Calculations on sodium on the silicon site (Na(Si)) in 4H-silicon carbide (4H polytype, quasicubic silicon site, -3 charge state) with r²SCAN yield a Na–C distance to the 3 nearest C neighbors of 2.18 Å, a Na–C stretching force constant for the 3 nearest C neighbors of 6.2 eV/Å², a distance between Na and its 4th closest C neighbour of 2.21 Å and a bond-stretching force constant k between Na and its 4th closest C atom of 5.6 eV/Å².